Calculated properties

Calculations on tetragonal Al₁₆Ni₃Zr₄ (#123) with r2SCAN yield a worst-axis ρ0λ of 19.7 ×10⁻¹⁶ Ω m².
With r2SCAN, we obtain for RuPt8 (I4/mmm) a worst-axis ρ0λ of 7.96 ×10⁻¹⁶ Ω m² and a current spin polarization of 31 %.
With r2SCAN, we obtain for tetragonal CuNb₂ (#129) a worst-axis ρ0λ of 14.8 ×10⁻¹⁶ Ω m².
With r2SCAN, we obtain for hexagonal GaYbGe (#194) a worst-axis ρ0λ of 33.8 ×10⁻¹⁶ Ω m².
Calculations on triclinic Au₇Pd₄Y (#2) with r2SCAN yield a worst-axis ρ0λ of 18.2 ×10⁻¹⁶ Ω m².
Calculations on tetragonal ZnZrSc₄ (#123) with r2SCAN yield a worst-axis ρ0λ of 21.4 ×10⁻¹⁶ Ω m².
Calculations on triclinic Ir₂Ni₅W₂ (#2) with r2SCAN yield a worst-axis ρ0λ of 16.4 ×10⁻¹⁶ Ω m².
Calculations on rhombohedral AlCuPdLa (#160) with r2SCAN yield a worst-axis ρ0λ of 26.4 ×10⁻¹⁶ Ω m².
With r²SCAN+rVV10, we obtain for monoclinic HfInNiTe₃ (#11) a worst-axis ρ0λ of 102 ×10⁻¹⁶ Ω m².
Calculations on tetragonal IrRhBaB₂ (#119) with r2SCAN yield a worst-axis ρ0λ of 50.2 ×10⁻¹⁶ Ω m².
With r2SCAN, we obtain for tetragonal Al₅IrRh₄ (#123) a worst-axis ρ0λ of 23.4 ×10⁻¹⁶ Ω m².
With r2SCAN, we obtain for tetragonal Ga₄RhNi₃Y₂ (#115) a worst-axis ρ0λ of 21.3 ×10⁻¹⁶ Ω m².
Calculations on Ba2Pt4SnAs3 (P-4m2) with r2SCAN yield a worst-axis ρ0λ of 33.3 ×10⁻¹⁶ Ω m².
Calculations on Ti3Nb2Si4 (P21/c) with r2SCAN yield a worst-axis ρ0λ of 52.5 ×10⁻¹⁶ Ω m².
Calculations on tetragonal Al₃Pd₂Ir (#123) with r2SCAN yield a worst-axis ρ0λ of 14.6 ×10⁻¹⁶ Ω m².
Calculations on Y3Ru2Sn (P4/mmm) with r2SCAN yield a worst-axis ρ0λ of 18.2 ×10⁻¹⁶ Ω m².
Calculations on orthorhombic Rh₄Y₃P₄ (#71) with r2SCAN yield a worst-axis ρ0λ of 42.7 ×10⁻¹⁶ Ω m².
Calculations on monoclinic SnAlY₂ (#11) with r2SCAN yield a worst-axis ρ0λ of 62.6 ×10⁻¹⁶ Ω m².
With r2SCAN, we obtain for monoclinic Zn₃Rh₂Ni₂ (#12) a worst-axis ρ0λ of 16.9 ×10⁻¹⁶ Ω m².
Calculations on BaMgPtAg (R3m) with r2SCAN yield a worst-axis ρ0λ of 37.2 ×10⁻¹⁶ Ω m².
With r2SCAN, we obtain for tetragonal AlZnPt₂Co₂Hf₂ (#115) a worst-axis ρ0λ of 23.0 ×10⁻¹⁶ Ω m².
Calculations on Yb6RuO12 (R-3) with r2SCAN yield a worst-axis ρ0λ of 68.9 ×10⁻¹⁶ Ω m² and a current spin polarization of -98 %.
Calculations on Pd3AgBi (P21/m) with r2SCAN yield a worst-axis ρ0λ of 17.0 ×10⁻¹⁶ Ω m².
Calculations on tetragonal Cu₄La₃Ca (#123) with r2SCAN yield a worst-axis ρ0λ of 14.1 ×10⁻¹⁶ Ω m².